Q: What does PBE+D3(BJ) give for InLiPI (No. 160)?
A: The CBM effective mass is 0.40 mₑ.

Q: What does PBEsol give for SnZnCdO4 (No. 26)?
A: The CBM effective mass is 0.15 mₑ.

Q: What does PBEsol give for SnHfSr2O6 (No. 123) (at 10 GPa)?
A: The CBM effective mass is 0.33 mₑ.

Q: What does PBE give for Ti2SrBaO6 (No. 38) (+1.5% isotropic strain within the (001) plane)?
A: The CBM effective mass is 0.65 mₑ.

Task: estimate the PBEsol result for TiCdCu2Te4 (No. 121) (ε_[110] = -0.5%, uniaxial) (remark: doubtful: the gap is so narrow that the bands may be inverted).
Answer: CBM effective mass 0.71 mₑ

Q: What does PBE give for Ge8S2Se3Te3 (No. 25)?
A: The CBM effective mass is 0.20 mₑ.

Q: What does GLLB-SC give for ZnCdS2 (No. 186) (+2% (10-10) biaxial strain, out-of-plane dimension fixed)?
A: The CBM effective mass is 0.18 mₑ.

Q: What does rev-vdW-DF2 give for Al4GaYN6 (No. 8) (-0.5% isotropic strain within the (001) plane)?
A: The CBM effective mass is 0.31 mₑ.